DFT results

La4 O1 Pb2 (space group I4/mmm)
functional: DFT-PBEsol
computed electronic band gap: 0.00 eV

Cd3 Mg1 Te4 (space group I-42m)
functional: DFT (LDA)
computed electronic band gap: 0.86 eV

Al4 As1 Bi1 P1 Sb1 (space group Pm)
functional: mBJ
computed electronic band gap: 0.94 eV

SbGaO2Se (space group P4mm), -1.5% biaxial strain in the (001) plane
functional: MS2
computed electronic band gap: 1.02 eV

W2Re2S5Te3 (space group P3m1), +2% biaxial strain in the (0001) plane
functional: WC
computed electronic band gap: 0.00 eV

La2Pt8NiPd (space group P6/mmm), -1% biaxial strain in the (10-10) plane
functional: DFT-HSE06
computed electronic band gap: 0.00 eV

Sr2SnH8 (space group C2/m), +2% biaxial strain in the (001) plane, other dimensions held
functional: mBJ
computed electronic band gap: 3.69 eV

Ni7 Ti1 (space group P-6m2), at the lattice parameters of VNi7
functional: AM05
computed electronic band gap: 0.00 eV

CsGaTe2 (space group Ama2)
functional: optB88-vdW
computed electronic band gap: 1.51 eV

Mg1 Pt4 Zn1 Zr2 (space group R-3m), R-3m ordered phase, 50% dissimilar pairs
functional: HSEsol
computed electronic band gap: 0.00 eV

Al5 Co4 Ti1 (space group P4/mmm)
functional: DFT-PBEsol
computed electronic band gap: 0.00 eV

Co1 Ge1 Mn1 (space group Pnma)
functional: DFT-r2SCAN
computed electronic band gap: 0.00 eV